First-principles data

O2Te (#14); optB86b-vdW; formation energy from the elements: -1.1 eV per atom [measured: O2Te (P41212): formation enthalpy -77.1 kcal/mol, or -1.11 eV/atom (298 K)]
CdF7HfRb (#63); r2SCAN (remark: without LO-TO splitting); ω_max(Γ): 599 cm-1
Cl6LiScTl2 (#148); HSE06; computed energy gap: 4.9 eV
Cu3VTe3Se (R3m); r2SCAN; ε∞: 9.58; lowest optical phonon frequency at Γ: 64 cm-1; phonon ω_max: 331 cm-1
H6K2RuSn (#225); HSE06; computed energy gap: 1.2 eV
Hg15O2 (#166), ISPIN = 1; r2SCAN+rVV10; volume per atom: 24 A^3/atom
Ca2NI (P63/mmc); r2SCAN; ρ_calc: 4.03 g/cc; E_hull (compound itself excluded from the hull): -69 meV per atom; cohesive energy per atom: 3.93 eV per atom
PtSnF6 (R-3); r2SCAN+rVV10; volume per atom: 15 A^3/atom
AgAlB4Li2 (#166); r2SCAN+rVV10; volume per atom: 10 A^3/atom
Li2AgF3 (P-3m1); r2SCAN; net magnetic moment μ: 0.0 μB/atom
AgAuCs3I5 (#9); r2SCAN+rVV10; volume per atom: 42 A^3/atom
K2O3Zn2 (#14), temperature: 300; Boltzmann equation in r2SCAN; average κL at 300 K (BTE, r2SCAN): 3.70 W/(m·K); smallest eigenvalue of the κL tensor at 300 K (r2SCAN-BTE): 3.12 W/(m·K); lattice thermal conductivity anisotropy ratio κ_max/κ_min at 300 K (BTE, r2SCAN): 1.44
SrTl2Pb (P4/mmm); r2SCAN; formation energy from the elements: -0.4 eV per atom
NaLiPd2 (P-6m2); r2SCAN; volume per atom: 15 A^3/atom
Cd4MgSe5 (#82); r2SCAN+rVV10; formation energy from the elements: -0.9 eV per atom
Ni2Ga3 (P-3m1); r2SCAN; resistivity ρ at 300 K: 7 micro-ohm cm
CuNaS4Sb2 (#31); r2SCAN+rVV10; ρ_calc: 4.10 g/cc; cohesive energy per atom: 3.41 eV per atom
CuMo3Te4 (#2); r2SCAN; formation energy from the elements: -0.2 eV per atom
BrCu2I (#62); r2SCAN+D4; electron effective mass: 0.28 m_0
Al9Ca2Ir3 (#63); r2SCAN; r2SCAN full-QHA average linear CTE at 300 K: 9.6 10⁻⁶/K; percentage of the positive CTE contribution offset by negative-Grüneisen modes at 300 K (r2SCAN): 0.0 %
La4Pb3 (#220); a learned potential, quasi-harmonic to first order, on a structure that the potential relaxed and DFT didn't; orientationally averaged coefficient of linear thermal expansion α at 300 K from a machine-learned interatomic potential: 11.0 10⁻⁶/K; average coefficient of linear thermal expansion between 300 and 1000 K from a machine-learned interatomic potential: 11.2 10⁻⁶/K; Grüneisen parameter γ at 300 K (MLIP): 1.43; thermal pressure coefficient αK_T at 300 K (MLIP): 1.73 MPa/K; axial thermal expansivity along a at T = 300 K using a machine-learned force field: 11.0 10⁻⁶/K; MLIP-predicted axial thermal expansion coefficient αb at 300 K: 11.0 10⁻⁶/K
Br5LiPb2 (#15); DD-r2SCANH with spin-orbit coupling; minimum direct energy gap less the fundamental gap with the dielectric-dependent hybrid DD-r²SCANH: 0.11 eV
BNa3O3 (#44); r2SCAN; formation energy from the elements: -2.1 eV per atom
AgF4K (#12); r2SCAN; net magnetic moment μ: 0.0 μB/atom